First-principles data

| Compound | Space group | Case | Theory | Remark | Result |
|---|---|---|---|---|---|
| LaGa6 | No. 125 | (101) surface, 11.8 Å film | HSE12s | doubtful: it includes the strain energy of another functional's geometry | surface energy 0.98 J/m^2 |
| KCaBrI2 | No. 11 | (010) surface, 4.6 Å film | DFT-r2SCAN | - | mean distance to the closest neighbouring atom 2.927 Å; separation of the film's two opposite outermost atomic planes 4.113 Å; shortest interatomic distance d_min 2.710 Å |